| compound | symmetry | case | method | remark | surface energy [J/m²] |
|---|---|---|---|---|---|
| hafnium zirconium nitride (HfZr4N) | C2/c | (001) slab | r2SCAN | - | 2.13 |
| intermetallic Mg7Au2In(118) surface | I4/mmm | - | r2SCAN+rVV10 | - | 0.99 |
| Y2B4C(103) surface | Immm | - | r2SCAN | - | 1.92 |
| Ba2Zn2Sb2O(0001) surface | P63/mmc | - | r2SCAN+rVV10 | - | 0.67 |
| intermetallic ZrRhCu2(010) surface | Pmmn | - | r2SCAN+rVV10 | - | 2.08 |
| intermetallic BaCdBi2(103) surface | I4/mmm | - | r2SCAN+rVV10 | - | 0.58 |
| HgAl2S4 | I-4 | (101) surface | r2SCAN+rVV10 | - | 0.70 |
| Be2Si2As3P(30-1) surface | C2 | - | r2SCAN | - | 1.08 |
| Nb5N6 | P63/mcm | (11-22) surface | r2SCAN | - | 2.15 |
| Sc6ReO12 | R-3 | (21-31) surface | r2SCAN | - | 1.07 |
| SrAl2O4 | P63 | (10-10) surface | r2SCAN | - | 1.61 |
| Na2In2GeS6(201) surface | Cc | - | r2SCAN+rVV10 | perhaps lowered by a distortion | 0.51 |